Simulation summary

DFT (PBE) predicts that NaBiSe2 [P4/mmm] has an energy relative to the R-3m order of 112.5 meV/atom.
MS2 gives ZrTaC2 [Fd-3m] (remark: doubtful: it includes the strain energy of another functional's geometry) an energy relative to the R-3m order of -0.250 meV/atom.
PET-OMAD-S (machine-learned potential) gives TaWC2 [P4/mmm] an energy relative to the R-3m order of 21.35 meV/atom.
BLYP gives HfNbC2 [Fd-3m] (remark: doubtful: it includes the strain energy of another functional's geometry) an energy relative to the R-3m order of -0.616 meV/atom.